Computed values

According to r2SCAN+rVV10, trigonal Pt₂InS₃ (No. 164) has a total magnetic moment per atom of 0.0 Bohr magnetons per atom. At the r2SCANh level, tetragonal Cu₁₆HgZn₇Ge₈S₃₂ (No. 111) shows a total magnetic moment per atom of 0.0 Bohr magnetons per atom. At the r2SCAN meta-GGA level, Ba24Sr11VO36 (P1) (remark: the magnetic order is undecided) shows a total magnetic moment per atom of 0.0 Bohr magnetons per atom. According to r2SCANh, monoclinic MgZn₃₁O₁₆S₁₆ (No. 5) has a total magnetic moment per atom of 0.0 Bohr magnetons per atom.